Calculated properties

RbKCl2F12 (#148), under biaxial strain of +1% in the (11-20) plane / r2SCAN (remark: doubtful) / CBM effective mass 3.74 mₑ
xenon (#225), 8 GPa / HSE06+D3 / CBM effective mass 0.40 mₑ
KYIn2I6 (potassium yttrium indium iodide) (#146) / r2SCAN-L (remark: doubtful) / CBM effective mass 1.81 mₑ
Al2Ga3N3As2 (#5), under biaxial strain of +1.5% in the (001) plane / r2SCAN / CBM effective mass 0.14 mₑ
AgMgPS2O2 (#5) / HSE06 / CBM effective mass 0.38 mₑ
C6H6S6 (#14), ε = +2.4% along [010], all other strain components zero / r2SCAN+D3(BJ) / CBM effective mass 1.61 mₑ
K2BaMnV2O8 (P-3m1), +1% biaxial strain in the (11-20) plane / PBEsol / CBM effective mass 1.60 mₑ
SrSe4 (strontium selenide) (#15) / MS-PBEl / CBM effective mass 0.30 mₑ
Cu2NbVO6 (copper niobium vanadium oxide) (#146), -1.5% uniaxial deformation along [0001] / EV93 (remark: doubtful) / CBM effective mass 2.26 mₑ
Al7PAs2Sb4 (#160) / mTASK / CBM effective mass 0.35 mₑ
arsenous chloride (#14), 8 GPa / LDA / CBM effective mass 1.09 mₑ
C2Cl4N3P (#63), -3% uniaxial deformation along [001] / LDA (remark: doubtful) / CBM effective mass 4.85 mₑ
In3Y4BN8 (P3m1), at 2.5 GPa / r2SCAN / CBM effective mass 0.13 mₑ
Ca2HgO3 (calcium mercury oxide) (#164) / r2SCAN / CBM effective mass 0.40 mₑ
beta-quartz GeO2 (P6222) / TASK / CBM effective mass 0.42 mₑ
LiGeNO (#59) / r2SCAN / CBM effective mass 0.33 mₑ